DFT results

compound; symmetry; system; functional; remark; result
rhombohedral Ga7As5Sb2; R3m; -; GGA-PBEsol; -; bulk elastic modulus 62 GPa
CoPt3; -; (111) film, about 11 Å thick, with Ti for the outermost Co; PBEsol+SOC; -; workfunction 5.38 eV
Fe6ZrGe4; R-3m; -; r²SCAN; not the ground state; total magnetic moment per atom 1.48 Bohr magnetons per atom
Sr4HfCoO8; Cmmm; neutral Sr vacancy (site 1 of 2), 28-atom cell; r²SCAN; -; "net μ_spin per cell 4 μB; largest single-site spin moment (m_max) 1.374 μB"
orthorhombic scandium oxide bromide; Pmmn; 2D sheet, 3-layer; LDA; -; VBM depth below vacuum 7.42 eV
orthorhombic RbCs3Br4F4; Amm2; -; SevenNet-l3i5 (machine-learned potential); -; "v_t (polycrystal) 1.226 km/s; Debye temperature from elastic wave velocities 128.8 K"
orthorhombic intermetallic RuCo4Ni3; Pmm2; (1 1 0) surface, film 8.1 angstroms in thickness; HSE06; doubtful; workfunction 4.58 eV
tetragonal intermetallic Ta4Mo; I4/m; -; HSE06; -; DOS near E_F (about ±0.2 eV) 0.808 states/eV per atom